With r2SCAN on a learned potential's geometries, we obtain for an extra Cl atom in amorphous Ru50Ta50 (mean over cells) (remark: a learned potential made the glass; too high, as those sites weren't relaxed in DFT) a median energy of its other sites above the most stable of 2.14 eV. Calculations on an additional H atom in a-Ti$_{42}$Si$_8$N$_{50}$ (mean over cells) with r2SCAN on a learned potential's geometries (remark: a learned potential made the glass; too high, as those sites weren't relaxed in DFT) yield a median energy of its other sites above the most stable of 1.80 eV. Calculations on an additional O atom in a-Al$_{60}$Ti$_{40}$ (mean over cells) with r2SCAN on a learned potential's geometries (remark: a learned potential made the glass; too high, as those sites weren't relaxed in DFT) yield a median energy of its other sites above the most stable of 1.52 eV. Calculations on an additional Cl atom in a-WN (mean over cells) with r2SCAN on a learned potential's geometries (remark: a learned potential made the glass; too high, as those sites weren't relaxed in DFT) yield a median energy of its other sites above the most stable of 4.46 eV. With r2SCAN on a learned potential's geometries, we obtain for an additional O atom in a-Ru$_{70}$Ta$_{30}$ (mean over cells) (remark: a learned potential made the glass; too high, as those sites weren't relaxed in DFT) a median energy of its other sites above the most stable of 1.82 eV. Calculations on an additional C atom in a-W$_2$N (mean over cells) with r2SCAN on a learned potential's geometries (remark: a learned potential made the glass; too high, as those sites weren't relaxed in DFT) yield a median energy of its other sites above the most stable of 3.29 eV.